Simulation summary

Within TASK, an O vacancy with added 2 H near the interface of amorphous HfO2 on amorphous SiO2 (2.7 Å into the amorphous HfO2 from interface 1) (remark: one site in one model; the passivant doesn't stay bonded at the defect; the same calculation in HSE06 missed its lab check) is found to have a defect level (+4/+2) above E_V of a-HfO2 of 1.93 eV.